Relaxed structures from a DFT study of interstitial O at the As core of the 90° Shockley partial in GaAs (F-43m)

They can include metastable forms and reference structures, such as a clean host or a free molecule. Learned potentials proposed many of the starting structures, and made any amorphous part.

The defect in the dipole's cell (As288Ga288O, charge -2), relaxed in r2SCAN:
577
Lattice="19.6274 -19.6999 0.0151 21.968 19.6999 -0.0305 0 0 16.0337" pbc="T T T"
Ga 22.721 -15.998 0.009
As 22.626 -13.541 0.006
Ga 17.994 -12.722 0.008
As 17.967 -10.26 0.006
As 10.993 -10.228 0.018
Ga 20.286 -9.443 0.005
As 20.319 -6.988 0.006
As 27.214 -6.979 0.002
Ga 22.634 -6.162 0.004
Ga 29.52 -6.169 0.023
Ga 8.597 -6.113 0.015
As 8.504 -3.656 0.015
As 22.745 -3.714 0.002
As 29.601 -3.708 0.024
Ga 3.81 -2.865 0.014
Ga 18.19 -2.873 0
Ga 25.033 -2.8 -0.002
As 18.527 -0.43 -0.001
Ga 1.108 0.411 0.021
As 35.434 2.794 -0.013
As 21.152 2.856 -0.004
As 14.362 2.996 -0.01
Ga 16.647 3.742 0
Ga 23.492 3.691 -0.006
Ga 37.736 3.687 -0.018
As 16.717 6.177 0.007
As 23.591 6.151 -0.003
As 30.611 6.205 0.022
Ga 19.013 6.98 -0.001
Ga 25.92 6.971 0
Ga 32.956 6.988 -0.006
As 12.137 9.409 -0.01
As 19.03 9.426 0.005
As 25.951 9.436 -0.003
Ga 14.434 10.207 0.032
Ga 21.326 10.257 -0.005
Ga 28.274 10.268 0.009
As 21.285 12.712 -0.007
As 28.247 12.732 -0.007
Ga 16.693 13.455 -0.012
Ga 23.585 13.541 -0.012
As 23.477 15.996 -0.021
Ga 18.846 16.793 -0.021
As 3.45 -0.415 0.078
Ga 7.91 0.398 0.056
Ga 30.593 3.746 0.054
As 14.406 12.642 0.081
Ga 31.948 -3.024 0.247
Ga 13.887 0.615 0.269
As 32.709 -0.7 0.81
Ga 11.644 0.608 1.3
As 34.922 -0.678 1.795
Ga 30.926 0.505 1.828
Ga 12.18 -6.048 1.942
As 12.24 -3.567 1.85
Ga 24.342 0.363 1.857
As 10.971 2.93 1.894
Ga 8.707 7.014 1.944
As 16.974 -16.827 2.007
Ga 19.277 -15.995 2.012
As 19.168 -13.541 2.01
As 26.049 -13.506 1.987
Ga 14.471 -12.748 2.01
Ga 21.473 -12.721 2.008
As 14.469 -10.263 2.006
As 21.44 -10.267 2.006
As 28.311 -10.256 1.989
Ga 30.62 -9.498 2.003
Ga 9.819 -9.384 2.029
Ga 16.802 -9.437 2.012
Ga 23.742 -9.436 2.007
As 30.613 -7.073 2.013
As 16.84 -6.969 2.018
As 23.769 -6.989 2.004
As 9.83 -6.892 2.015
Ga 19.176 -6.158 2.012
Ga 26.072 -6.168 2.001
As 5.026 -3.667 2.026
As 19.298 -3.7 2.019
As 26.146 -3.725 1.978
Ga 35.149 -3.105 2.04
Ga 21.635 -2.865 2
Ga 28.45 -2.935 2.014
Ga 14.684 -2.811 1.978
As 28.687 -0.494 1.966
As 21.962 -0.422 1.988
Ga 17.5 0.403 2.031
Ga 39.254 0.416 1.958
As 24.645 2.833 1.98
As 4.24 2.871 1.997
As 17.721 2.86 2.004
Ga 34.142 3.565 1.986
Ga 20.029 3.684 2
Ga 27.012 3.652 1.987
Ga 6.493 3.754 1.958
Ga 13.215 3.817 1.968
As 20.136 6.142 2.003
As 27.095 6.133 1.998
As 34.109 6.076 1.986
As 13.274 6.235 2.002
Ga 15.581 6.979 2.011
Ga 22.446 6.976 2.001
Ga 29.438 6.962 2.046
As 15.586 9.413 2.03
As 22.478 9.436 2.001
As 29.461 9.449 2.019
Ga 17.877 10.232 2.01
Ga 24.791 10.268 2
As 17.836 12.677 2.009
As 24.764 12.73 1.995
Ga 20.117 13.519 1.998
Ga 27.08 13.573 2.001
As 20.007 15.972 1.986
Ga 22.283 16.814 1.98
As 21.951 19.269 1.979
Ga 32.901 -6.293 2.137
Ga 7.346 -2.79 2.063
As 15.208 -0.403 2.059
Ga 4.651 0.423 2.064
As 31.704 2.846 2.089
As 7.034 -0.337 2.201
As 32.868 -3.872 2.304
As 11.753 -0.362 3.63
Ga 11.191 -2.75 3.911
As 38.1 -0.438 3.933
Ga 27.624 0.394 3.935
Ga 35.721 0.401 3.919
Ga 9.86 3.802 3.923
As 9.849 6.232 3.941
As 20.438 -16.828 4.015
Ga 22.729 -15.998 4.019
As 15.675 -13.55 4.011
As 22.62 -13.547 4.012
Ga 17.996 -12.726 4.012
Ga 24.912 -12.722 4.007
As 10.982 -10.267 4.023
As 17.972 -10.265 4.011
As 24.87 -10.277 4.007
Ga 27.166 -9.471 3.998
Ga 13.304 -9.393 4.002
Ga 20.291 -9.445 4.01
As 20.329 -6.989 4.009
As 27.165 -7.041 4.004
As 13.323 -6.902 3.981
Ga 29.475 -6.314 4.016
Ga 22.644 -6.154 4.006
Ga 15.68 -6.114 4.02
Ga 8.674 -5.998 4.026
As 29.471 -3.905 4.002
As 22.763 -3.703 4
As 15.774 -3.648 4.03
As 8.7 -3.491 4.03
Ga 3.784 -2.876 4.017
Ga 18.157 -2.856 4.018
Ga 25.086 -2.876 3.992
As 3.442 -0.422 4.013
As 25.319 -0.423 3.961
Ga 1.121 0.416 3.99
Ga 14.052 0.392 4.045
Ga 20.867 0.406 4.017
As 28.156 2.818 4.018
As 35.407 2.847 3.987
As 14.288 2.865 3.955
As 21.161 2.859 4.001
As 7.576 2.998 3.987
Ga 16.585 3.676 4.001
Ga 23.502 3.68 3.98
Ga 37.741 3.687 3.975
As 16.686 6.131 4.013
As 23.604 6.149 3.997
Ga 32.938 6.933 4.001
Ga 12.14 7.017 4.003
Ga 18.988 6.95 4.005
Ga 25.934 6.982 3.995
As 12.133 9.442 4.011
As 19.017 9.402 4.009
As 25.973 9.456 3.999
Ga 14.445 10.186 4.046
Ga 21.313 10.243 4.005
Ga 28.301 10.311 4.012
As 21.275 12.699 4.001
As 28.306 12.794 4
Ga 16.702 13.453 4.037
Ga 23.574 13.53 3.996
As 23.458 15.985 3.987
Ga 18.863 16.807 3.993
As 36.264 -3.807 4.069
As 18.515 -0.414 4.077
Ga 30.589 3.572 4.134
As 30.598 6.08 4.065
As 14.431 12.609 4.094
Ga 31.648 -2.928 4.283
Ga 8.072 0.61 4.287
As 31.091 -0.527 4.71
Ga 10.31 0.6 5.325
As 28.846 -0.633 5.778
As 34.762 -0.493 5.945
Ga 39.264 0.411 5.936
As 10.943 2.922 5.904
As 16.957 -16.832 6.014
Ga 19.267 -16.003 6.018
As 19.161 -13.546 6.02
As 26.047 -13.505 6.024
Ga 14.503 -12.713 6.015
Ga 21.469 -12.727 6.019
As 21.434 -10.272 6.017
As 28.313 -10.26 6.002
As 14.484 -10.242 6.003
Ga 30.615 -9.479 6.031
Ga 9.818 -9.397 6.026
Ga 16.815 -9.43 6.013
Ga 23.736 -9.445 6.01
As 30.609 -7.053 6.04
As 16.854 -6.97 6.008
As 23.758 -6.998 6.012
As 9.828 -6.904 6.026
Ga 19.189 -6.158 6.012
Ga 26.064 -6.203 6.011
Ga 12.174 -6.055 6.005
As 26.126 -3.762 6.013
As 5 -3.696 6.013
As 19.316 -3.704 6.008
As 12.226 -3.568 6.003
Ga 28.427 -3.03 5.99
Ga 35.076 -2.951 6.029
Ga 21.656 -2.872 6.006
Ga 7.306 -2.809 6.011
As 21.976 -0.425 6.017
Ga 24.298 0.422 5.991
As 4.236 2.876 6.01
As 17.699 2.856 6.011
As 24.625 2.871 6.004
Ga 13.235 3.71 5.969
Ga 20.02 3.675 6
Ga 26.987 3.69 5.991
Ga 34.226 3.669 6.035
Ga 6.5 3.756 6.016
As 20.129 6.135 6.008
As 34.152 6.14 6.006
As 13.261 6.159 5.99
As 27.082 6.156 6.008
Ga 8.712 7.003 5.962
Ga 15.561 6.95 6.02
Ga 22.443 6.963 5.999
Ga 29.429 6.965 6.037
As 15.581 9.39 6.046
As 22.474 9.424 6.005
As 29.458 9.448 6.018
Ga 17.878 10.204 6.019
Ga 24.787 10.254 6.001
As 17.851 12.645 6.026
As 24.753 12.714 5.998
Ga 20.124 13.52 6.008
Ga 27.066 13.552 5.996
As 20.018 15.977 6
Ga 22.294 16.821 5.995
As 21.988 19.282 5.97
Ga 32.903 -6.278 6.098
Ga 14.638 -2.785 6.056
As 6.751 -0.4 6.091
Ga 4.47 0.413 6.051
Ga 17.318 0.412 6.069
As 32.857 -3.85 6.174
As 14.924 -0.335 6.197
As 31.912 2.79 6.158
Ga 32.486 0.357 6.463
As 10.199 -0.388 7.632
Ga 10.814 -2.776 7.91
As 25.494 -0.422 7.942
Ga 27.898 0.4 7.871
Ga 35.917 0.369 7.897
Ga 9.875 3.771 7.924
As 20.434 -16.828 8.024
Ga 22.724 -15.998 8.024
As 15.678 -13.54 8.024
As 22.627 -13.541 8.022
Ga 17.998 -12.717 8.026
Ga 24.909 -12.679 8.016
As 10.981 -10.258 8.035
As 17.97 -10.255 8.023
As 24.883 -10.237 8.016
Ga 13.313 -9.421 8.012
Ga 20.291 -9.438 8.022
Ga 27.188 -9.435 8.006
As 20.327 -6.98 8.022
As 27.208 -6.99 8.018
As 13.354 -6.947 7.988
Ga 22.646 -6.154 8.02
Ga 29.514 -6.196 8.039
Ga 8.596 -6.115 8.03
Ga 15.703 -6.144 8.015
As 36.229 -3.803 8.016
As 8.503 -3.658 8.031
As 15.829 -3.689 8.01
As 22.765 -3.696 8.019
As 29.572 -3.743 8.036
Ga 3.814 -2.863 8.03
Ga 18.191 -2.875 8.016
Ga 25.088 -2.864 8.011
As 18.523 -0.431 8.015
As 38.226 -0.444 7.966
Ga 1.115 0.413 8.039
Ga 20.844 0.412 7.997
As 28.185 2.848 7.976
As 35.443 2.813 8.019
As 7.632 2.879 7.997
As 21.145 2.861 8.011
As 14.361 2.996 8.007
Ga 16.646 3.741 8.016
Ga 23.48 3.696 8.005
Ga 37.75 3.698 8.004
As 30.6 6.101 8.041
As 9.845 6.204 7.961
As 16.717 6.176 8.024
As 23.587 6.154 8.011
Ga 32.939 6.947 8.013
Ga 12.144 6.978 7.992
Ga 19.013 6.977 8.016
Ga 25.917 6.972 8.012
As 12.138 9.407 8.004
As 19.032 9.421 8.025
As 25.949 9.436 8.011
Ga 14.434 10.206 8.047
Ga 21.328 10.253 8.011
Ga 28.274 10.264 8.019
As 21.289 12.708 8.011
As 28.247 12.729 8.006
Ga 16.691 13.458 8.015
Ga 23.587 13.54 8.004
As 23.482 15.995 7.997
Ga 18.849 16.792 8.002
As 3.456 -0.414 8.094
Ga 7.91 0.398 8.07
Ga 30.593 3.608 8.09
As 14.406 12.643 8.091
Ga 31.888 -3.016 8.25
Ga 13.884 0.615 8.284
As 32.446 -0.631 8.772
Ga 11.642 0.609 9.317
As 34.737 -0.617 9.795
As 12.239 -3.568 9.866
As 28.788 -0.472 9.939
Ga 24.307 0.416 9.948
As 10.971 2.93 9.911
As 16.987 -16.824 10.024
Ga 19.287 -15.991 10.029
As 19.172 -13.537 10.026
As 26.049 -13.507 10.004
Ga 14.469 -12.753 10.032
Ga 21.477 -12.717 10.024
As 14.467 -10.267 10.024
As 21.443 -10.263 10.023
As 28.311 -10.259 10.006
Ga 30.622 -9.509 10.019
Ga 9.818 -9.388 10.041
Ga 16.801 -9.438 10.03
Ga 23.745 -9.433 10.023
As 30.614 -7.086 10.027
As 16.841 -6.97 10.034
As 23.774 -6.983 10.023
As 9.829 -6.895 10.03
Ga 19.179 -6.157 10.028
Ga 26.081 -6.173 10.02
Ga 12.178 -6.05 9.957
As 5.028 -3.666 10.041
As 19.304 -3.698 10.033
As 26.171 -3.718 10.017
Ga 35.112 -3.038 10.04
Ga 21.644 -2.866 10.022
Ga 28.478 -2.931 10.036
Ga 14.682 -2.812 9.993
As 21.953 -0.417 9.998
Ga 17.496 0.403 10.048
Ga 39.274 0.42 9.987
As 4.241 2.871 10.014
As 17.72 2.86 10.021
As 24.637 2.865 10.002
Ga 34.153 3.552 10.03
Ga 20.027 3.685 10.021
Ga 27.013 3.666 10.005
Ga 6.494 3.753 9.975
Ga 13.215 3.817 9.985
As 20.135 6.141 10.021
As 27.089 6.14 10.01
As 34.102 6.063 10.011
As 13.274 6.235 10.019
Ga 8.707 7.011 9.961
Ga 15.581 6.978 10.028
Ga 22.445 6.974 10.02
Ga 29.435 6.954 10.045
As 15.587 9.412 10.045
As 22.478 9.435 10.019
As 29.461 9.442 10.023
Ga 17.878 10.231 10.027
Ga 24.79 10.27 10.014
As 17.838 12.676 10.028
As 24.765 12.731 10.011
Ga 20.121 13.516 10.014
Ga 27.08 13.574 10.013
As 20.013 15.968 10.002
Ga 22.288 16.812 9.996
As 21.965 19.269 9.997
Ga 32.898 -6.298 10.144
Ga 7.348 -2.79 10.078
As 15.205 -0.403 10.074
Ga 4.657 0.423 10.08
As 7.038 -0.337 10.217
As 31.701 2.769 10.151
As 32.858 -3.872 10.282
Ga 31.036 0.383 10.493
As 11.752 -0.361 11.646
Ga 11.191 -2.749 11.927
As 38.094 -0.441 11.93
Ga 27.592 0.416 11.853
Ga 9.86 3.801 11.94
As 20.442 -16.828 12.032
Ga 22.731 -15.997 12.036
As 15.679 -13.55 12.029
As 22.621 -13.547 12.029
Ga 17.998 -12.724 12.028
Ga 24.912 -12.722 12.023
As 10.983 -10.258 12.039
As 17.974 -10.264 12.028
As 24.87 -10.277 12.024
Ga 27.165 -9.474 12.015
Ga 13.306 -9.388 12.019
Ga 20.293 -9.444 12.027
As 20.331 -6.987 12.026
As 27.163 -7.044 12.027
As 13.324 -6.898 11.997
Ga 29.477 -6.333 12.029
Ga 22.645 -6.153 12.026
Ga 15.681 -6.112 12.035
Ga 8.675 -5.997 12.04
As 29.471 -3.923 12.026
As 22.764 -3.701 12.023
As 15.774 -3.646 12.044
As 8.701 -3.49 12.045
Ga 3.786 -2.877 12.033
Ga 18.157 -2.856 12.033
Ga 25.086 -2.875 12.022
As 3.451 -0.422 12.029
As 25.304 -0.417 11.997
Ga 1.134 0.417 12.006
Ga 20.865 0.408 12.043
Ga 35.696 0.362 11.981
As 28.144 2.833 12.034
As 35.43 2.828 12.006
As 14.288 2.866 11.973
As 21.158 2.86 12.02
As 7.576 2.998 12.005
Ga 16.585 3.676 12.019
Ga 23.497 3.682 12.022
Ga 37.75 3.686 11.99
As 16.686 6.131 12.03
As 9.85 6.232 11.959
As 23.603 6.151 12.018
Ga 18.989 6.949 12.024
Ga 32.944 6.946 12.022
Ga 12.141 7.016 12.021
Ga 25.929 6.991 12.012
As 12.134 9.442 12.03
As 19.018 9.401 12.025
As 25.972 9.462 12.012
Ga 21.315 10.242 12.022
Ga 28.3 10.315 12.017
As 21.277 12.697 12.018
As 28.306 12.797 12.011
Ga 16.695 13.477 12.04
Ga 23.576 13.529 12.012
As 23.46 15.983 12.003
Ga 18.858 16.809 11.999
As 36.248 -3.78 12.058
As 18.514 -0.414 12.091
Ga 14.051 0.392 12.061
Ga 30.569 3.64 12.136
As 30.59 6.124 12.074
Ga 14.446 10.189 12.058
As 14.43 12.613 12.103
Ga 31.679 -3.027 12.298
Ga 8.073 0.61 12.305
As 31.127 -0.625 12.804
Ga 10.31 0.6 13.343
As 28.784 -0.683 13.647
As 34.599 -0.485 13.931
Ga 39.27 0.406 13.935
As 10.943 2.922 13.921
As 16.96 -16.836 14.029
Ga 19.267 -16.004 14.034
As 19.161 -13.547 14.036
As 26.047 -13.504 14.041
Ga 14.513 -12.697 14.031
Ga 21.468 -12.728 14.035
As 21.432 -10.274 14.034
As 28.312 -10.26 14.02
As 14.491 -10.229 14.02
Ga 9.82 -9.385 14.042
Ga 16.82 -9.424 14.03
Ga 23.734 -9.447 14.027
As 16.855 -6.966 14.025
As 23.754 -7.002 14.032
As 9.829 -6.894 14.042
Ga 19.188 -6.156 14.029
Ga 26.057 -6.2 14.032
Ga 12.177 -6.049 14.021
As 5 -3.697 14.031
As 19.31 -3.704 14.023
As 12.228 -3.563 14.019
Ga 28.406 -3.066 14.016
Ga 21.646 -2.87 14.03
Ga 35.101 -2.886 14.03
Ga 7.306 -2.81 14.029
As 21.976 -0.429 14.029
As 24.622 2.847 14.028
As 4.235 2.876 14.029
As 17.7 2.857 14.028
Ga 13.235 3.71 13.987
Ga 20.023 3.673 14.024
Ga 26.964 3.702 14.011
Ga 34.26 3.695 14.029
Ga 6.499 3.756 14.034
As 20.131 6.135 14.027
As 13.261 6.159 14.009
As 27.078 6.169 14.019
As 34.167 6.165 14.023
Ga 8.712 7.003 13.98
Ga 15.56 6.953 14.037
Ga 22.444 6.965 14.022
As 22.475 9.425 14.024
As 29.454 9.476 14.028
Ga 17.876 10.209 14.03
Ga 24.788 10.254 14.02
As 17.848 12.651 14.028
As 24.754 12.714 14.016
Ga 20.121 13.521 14.021
Ga 27.067 13.55 14.012
As 20.013 15.977 14.009
Ga 22.291 16.82 14.007
As 21.993 19.28 13.977
Ga 30.614 -9.479 14.051
As 30.608 -7.052 14.061
Ga 32.907 -6.29 14.115
As 26.1 -3.764 14.052
Ga 14.639 -2.783 14.072
As 6.751 -0.4 14.109
Ga 4.47 0.412 14.07
Ga 17.321 0.412 14.088
Ga 24.319 0.376 14.099
As 31.917 2.953 14.142
Ga 29.418 7.004 14.052
As 15.579 9.394 14.061
As 32.904 -3.868 14.2
As 14.926 -0.334 14.213
Ga 32.058 0.575 14.766
As 10.199 -0.387 15.651
Ga 35.903 0.338 15.807
Ga 28.636 0.544 15.781
Ga 10.815 -2.774 15.928
O 30.523 0.696 15.923
Ga 9.875 3.771 15.941
As 20.431 -16.829 16.042
As 15.676 -13.546 16.038
Ga 24.909 -12.676 16.033
As 24.885 -10.234 16.033
Ga 13.323 -9.404 16.029
Ga 27.191 -9.425 16.023
As 13.359 -6.934 16.005
Ga 15.707 -6.138 16.033
As 36.232 -3.814 16.013
As 15.83 -3.684 16.027
As 25.61 -0.441 15.966
As 38.226 -0.445 15.954
Ga 20.853 0.403 16.018
As 7.631 2.879 16.014
As 28.214 2.948 15.979
As 9.844 6.204 15.978
Ga 12.143 6.98 16.011
